Calculated properties

[GFN1-xTB (tight binding)] Ga5P2As2Sb [R3m]: lowest optical phonon at the zone centre (negative if imaginary) = 23.54 cm⁻¹
[DFT (PBEsol)] ZnAl2S4, sheet: lowest optical phonon at the zone centre (negative if imaginary) = 43.55 cm⁻¹
[MACE-MPA-0 (machine-learned potential)] NbAlTe2 [P-3m1]: lowest optical phonon at the zone centre (negative if imaginary) = 89.05 cm⁻¹
[DFT-LDA] Hg4Te3Se [P-43m]: lowest optical phonon at the zone centre (negative if imaginary) = 18.13 cm⁻¹
[r2SCAN meta-GGA] ZnMg3O4 [Pm-3m], +0.75% shear strain between [001] and [110]: lowest optical phonon at the zone centre (negative if imaginary) = 190.4 cm⁻¹, mean electronic relative permittivity = 3.434, long-wavelength refractive index (mean over directions) = 1.853
[LDA+U] CdI2-type MnI2 (remark: not the ground state): lowest optical phonon at the zone centre (negative if imaginary) = 68.76 cm⁻¹
[DFT (PBE)] ZrCe2O6 [I4/mmm]: lowest optical phonon at the zone centre (negative if imaginary) = 28.42 cm⁻¹, mean electronic relative permittivity = 7.296, long-wavelength refractive index (mean over directions) = 2.701
[optB88-vdW] HfSSe [P3m1]: lowest optical phonon at the zone centre (negative if imaginary) = 105.4 cm⁻¹
[DFT (PBEsol)] V2KO5 [Pmmn]: lowest optical phonon at the zone centre (negative if imaginary) = 76.39 cm⁻¹
[PBE+D4] strontiofluorite (SrF2): lowest optical phonon at the zone centre (negative if imaginary) = 206.6 cm⁻¹, mean electronic relative permittivity = 2.227; vs lab value: electronic permittivity = 2.08 (square of refractive index, labelled sodium D line)
[PET-OMAD-S (machine-learned potential)] Hf2SrBaS6 [P-6m2]: lowest optical phonon at the zone centre (negative if imaginary) = -99.36 cm⁻¹
[SevenNet-0 (machine-learned potential)] ZrWSi2 [Pmc21]: lowest optical phonon at the zone centre (negative if imaginary) = 86.89 cm⁻¹
[DFT (PBEsol)] Mn2SSe [R-3m], +3% biaxial strain in the (0001) plane: lowest optical phonon at the zone centre (negative if imaginary) = 87.55 cm⁻¹
[MACE-MPA-0 (machine-learned potential)] SnGe3Se2Te2 [C2/m]: lowest optical phonon at the zone centre (negative if imaginary) = -66.66 cm⁻¹
[r2SCAN meta-GGA] hcp Sr: lowest optical phonon at the zone centre (negative if imaginary) = 39.15 cm⁻¹
[DFT (PBEsol)] Zn2SSe [P3m1], -1.5% uniaxial strain along [0001]: lowest optical phonon at the zone centre (negative if imaginary) = 54.87 cm⁻¹
[DFT (PBE)] Mg2SSe [P3m1]: lowest optical phonon at the zone centre (negative if imaginary) = 73.30 cm⁻¹, mean electronic relative permittivity = 4.338
[EAM (force field)] Co2Cu3 [R-3m]: lowest optical phonon at the zone centre (negative if imaginary) = 66.66 cm⁻¹
[MACE-MPA-0 (machine-learned potential)] Zr5C2As3 [R-3m]: lowest optical phonon at the zone centre (negative if imaginary) = 76.01 cm⁻¹
[DFT (PBEsol)] RuAl2 [Fm-3m]: lowest optical phonon at the zone centre (negative if imaginary) = 263.3 cm⁻¹
[DFT-LDA] NaCl-type InAs, +1.6% biaxial strain in the (111) plane, other dimensions held: lowest optical phonon at the zone centre (negative if imaginary) = 113.7 cm⁻¹
[DFT (PBE)] Sr2ZrTiO6 [Amm2]: lowest optical phonon at the zone centre (negative if imaginary) = -256.8 cm⁻¹, mean electronic relative permittivity = 5.246, long-wavelength refractive index (mean over directions) = 2.290
[DFT (PBEsol)] LiScAuSn [F-43m]: lowest optical phonon at the zone centre (negative if imaginary) = 110.7 cm⁻¹
[DFT-LDA] InAlPSb [P3m1]: lowest optical phonon at the zone centre (negative if imaginary) = 47.36 cm⁻¹
[PET-OMat-S+D3(BJ) (machine-learned potential)] ScSrGeH [P-6m2]: lowest optical phonon at the zone centre (negative if imaginary) = 102.0 cm⁻¹
[DFT-LDA] BiSnBr [P3m1]: lowest optical phonon at the zone centre (negative if imaginary) = 51.15 cm⁻¹
[PET-OMat-S (machine-learned potential)] Ni2W [I4/mmm]: lowest optical phonon at the zone centre (negative if imaginary) = 167.0 cm⁻¹
[SevenNet-0 (machine-learned potential)] Sn2BiLiO6 [R3]: lowest optical phonon at the zone centre (negative if imaginary) = 116.1 cm⁻¹
[DFT (PBEsol)] InAlPAs [R3m]: lowest optical phonon at the zone centre (negative if imaginary) = 65.82 cm⁻¹
[DFT (PBE)] TaBiBa2O6 [Pmm2], +4.5% biaxial strain in the (100) plane: lowest optical phonon at the zone centre (negative if imaginary) = -86.19 cm⁻¹, mean electronic relative permittivity = 4.387, long-wavelength refractive index (mean over directions) = 2.094
[DFT (PBEsol)] Sn2LaTaO6 [Pmm2]: lowest optical phonon at the zone centre (negative if imaginary) = -164.9 cm⁻¹
[PBE+D3(BJ)] Ge2SSe3 [P3m1]: lowest optical phonon at the zone centre (negative if imaginary) = 27.28 cm⁻¹